Computed values

Q: What does r2SCAN+rVV10 give for Tl3Cs2Cl5 (#12)?
A: The average Bader charge of Cs is 0.86 e, the average Bader charge of Tl is 0.71 e and the average Bader charge of Cl is -0.77 e.

Q: What does DFT (r2SCAN) give for Hf6As2S (C2/m)?
A: The average Bader charge of Hf is 0.90 e, the average Bader charge of As is -1.82 e and the average Bader charge of S is -1.73 e.

Q: What does DFT (r2SCAN) give for AlRe2 (#139)?
A: The average Bader charge of Re is -1.04 e and the average Bader charge of Al is 2.08 e.

Q: What does DFT (r2SCAN) give for Tc2O5 (C2/c)?
A: The average Bader charge of Tc is 2.35 e and the average Bader charge of O is -0.94 e.

Q: What does DFT (r2SCAN) give for AgPt2La2 (#127)?
A: The average Bader charge of La is 1.57 e, the average Bader charge of Pt is -1.35 e and the average Bader charge of Ag is -0.43 e.

Q: What does r2SCAN+rVV10 give for Fr3Sb2Cl9 (#164)?
A: The average Bader charge of Fr is 0.89 e, the average Bader charge of Sb is 1.67 e and the average Bader charge of Cl is -0.67 e.

Q: What does DFT (r2SCAN) give for Pd3IrLa2Ge4 (#115)?
A: The average Bader charge of La is 1.62 e, the average Bader charge of Ir is -0.99 e, the average Bader charge of Pd is -0.75 e and the average Bader charge of Ge is 0.00 e.

Task: estimate the DFT (r2SCAN) result for GaPd2LaGe (#129).
Answer: average Bader charge of La 1.61 e, average Bader charge of Pd -0.83 e, average Bader charge of Ga 0.15 e and average Bader charge of Ge -0.10 e